Calculated properties

adsorbed MoO$_{2}$Cl on Si-terminated Mo$_{3}$Si(110) carrying 11.8 pre-adsorbed O per nm² (periodic surface cell of 1.35 square nanometres) was studied in optB88-vdW//rev-vdW-DF2 (remark: the same calculation in rev-vdW-DF2 missed its lab check on clean surfaces; the surface itself rearranges; the layer rearranges into a higher form than its reference, and a lower one may exist; the layer has a lower arrangement that the search missed; the clean surface was searched harder than the layer), where its ΔE$_{ads}$ relative to the clean surface (positive = weaker adsorption) equals 0.45 eV.
Within r2SCAN+rVV10, a Br atom (bonded to Hf, and to Zr of the surface; accepting an H bond from O; one of 2 alike) of intact adsorbed HfBr4 on hydroxylated monoclinic ZrO2(-111), with 4.5 bridging OH per nm² (coverage 0.75 per nm²) (remark: a bond of the surface opens) is found to have a bonded Br–Hf distance of 2.59 Å, a bromine–zirconium bond distance to the surface of 3.08 Å, a hydrogen-bond distance to the H of the donor O–H group of 2.71 Å and a height above the topmost non-hydrogen atom of the adsorbate-free surface of 1.3 Å.
Within harmonic transition-state theory on r2SCAN+rVV10//rev-vdW-DF2, the reaction Ir(CF3C(O)CC(CF3)O)(CO)2* → Ir(CO)2* + CF3C(O)CC(CF3)O* on Ir(100) (remark: the same calculation in rev-vdW-DF2 missed its lab check on barriers) is found to have a log10 k$_{fwd}$ (s⁻¹) at 200 °C of 10.9, a log10 k$_{fwd}$ (s⁻¹) at 300 °C of 11.2, a log10 k$_{fwd}$ (s⁻¹) at 400 °C of 11.5 and a base-10 logarithm of the per-site reverse rate constant in s⁻¹ at 300 °C and unit coverages of 4.7.
a perfect crystal of L12 Al3Sc (mode I loading normal to (210) at 0 K, fixed cross-section, no shear, slip suppressed by the minimum cell size, tension positive) was studied in r2SCAN meta-GGA, where its normal traction at 32.25% strain equals 17.1 GPa, its normal traction at 33% strain equals 17.1 GPa, its normal traction at 36% strain equals 16.9 GPa and its normal traction at 39% strain equals 16.3 GPa.
Within LAK on r2SCAN geometries, an In atom (bonded to 5 O; 3.66 Å from the defect) at an O vacancy (charge +2; the missing O was bonded to 1 In and 2 Ga; nearest metals Ga at 1.9 Å, In at 2.2 Å, Ga at 2.3 Å, Ga at 3.2 Å and Ga at 3.3 Å) in amorphous In-Ga-O with In:Ga = 1:5 (remark: such values missed their lab check, which had only other elements; a learned potential made the glass) is found to have a ¹¹⁵In quadrupolar coupling constant C_Q of 211 MHz.
An O atom (of a hydroxyl; neighbours Zn at 2.04 Å (which has 5 O), Zn at 2.04 Å (4 O), Zn at 2.09 Å (4 O); H at 1.002 Å; 1.0 Å from the defect) at interstitial H (charge -1; as a hydroxyl; nearest metals Zn at 2.3 Å, Zn at 2.5 Å, Zn at 2.5 Å, Zn at 2.6 Å and Ga at 2.9 Å) in amorphous 1:1:4 indium-gallium-zinc oxide was studied in r2SCAN meta-GGA (remark: not checked against measurements; a learned potential made the glass; it may ionize in a larger cell; metals trap two of the electrons, and in HSE06 such forms are almost never as stable as charge +1; includes a lasting rearrangement of the glass; without the cell's charged background, about 0.2 eV higher per unit of positive charge; with the core hole its sign may differ), where its initial-state O 1s core-level binding energy shift relative to the O average in the defect-free film equals 0.55 eV and its initial-state contribution to the O 1s binding energy shift, referenced to the same atom with no defect present equals 0.84 eV.
Within r2SCAN meta-GGA, one impact of a neutral 25 eV Ar atom on β-Si$_{3}$N$_{4}$(0001) with OH and NH coverages of 6.0 and 6.0 nm⁻² (incident along the normal, aimed at a point 0.1 Å from the highest Si atom, on a line that passes 0.96 Å from O 1.2 Å above the top and 1.84 Å from H 1.1 Å above the top, slab at 0 K, at the moment of the greatest force on the projectile) (remark: not checked against measurements; one trajectory, not a mean) is found to have a potential energy relative to the slab at rest and the projectile at infinity of 6.16 eV.
an As vacancy with extra F near the As-terminated In$_{0.5}$Ga$_{0.5}$As(001)/Al$_{2}$O$_{3}$ interface (top interface Al$_{2}$O$_{3}$/In$_{0.5}$Ga$_{0.5}$As(001) with As termination, no. 1, 1.1 Å on the In$_{0.5}$Ga$_{0.5}$As side) was studied in HISS (remark: one site in one model; one charge is only metastable; the same calculation in HSE06 missed its lab check), where its +2/+1 CTL relative to the In$_{0.5}$Ga$_{0.5}$As VBM equals 0.89 eV.
Within RPBE, AlP (F-43m) (in shear on (111) along [-1-12], other stresses relaxed) (remark: past the first instability in r2SCAN) is found to have a Cauchy shear stress τ under 28% shear deformation of 12.6 GPa, a Cauchy shear stress τ under 31.5% shear deformation of 13.1 GPa, a Cauchy shear stress τ under 33.2% shear deformation of 13.0 GPa and a Cauchy shear stress τ under 35% shear deformation of 12.5 GPa.
Within r2SCAN+rVV10, the reaction O-H* + O-B(OiPr)2* → (O)2B(OiPr)* + iPrOH (later ligand exchange; following O-H* + B(OiPr)3 → O-B(OiPr)2* + iPrOH; the grafted B is bonded to one O of the surface) on amorphous SiO2 with 4.1 OH per nm² (1.45 nm² cell) (remark: one patch of a glass that a learned potential made) is found to have an ε$_{HOMO}$ of the starting slab relative to the vacuum level of -7.53 eV, a lowest unoccupied energy level of the starting slab with respect to vacuum of -1.50 eV and a Δμ$_{⊥}$ per cell (TS minus unreacted surface, positive toward vacuum) of 0.02 e Å.
Within r2SCAN+rVV10, SiH$_{2}$Cl$_{2}$ on GaN(0001) with H bonded to the outermost Ga layer, one free Ga site per four (coverage 0.95 per nm², reacted: split into SiH2Cl (on Ga and H) and Cl (on Ga), 1 Si-Cl bond opened) (remark: not checked against measurements; the slab has an unscreened polarization field; other products may be lower) is found to have a ΔE$_{ads}$, reactive, from the gas phase (exothermic < 0) of -1.24 eV.
Within HSE06 on r2SCAN geometries (VASP), Li interstitial at the (111) ISF in cubic AlN (F-43m, no. 216) (q = +1) (remark: not checked against measurements; uncertain by about 0.02 eV from the potential step across the fault) is found to have a minimum segregation energy over sites in the planar fault, for the side of the polar fault on which the defect has the lower energy, negative if bound to the fault of 0.511 eV and a minimum segregation energy over sites near the planar fault, for the side of the polar fault on which the defect has the lower energy, negative if bound to the fault of -0.003 eV.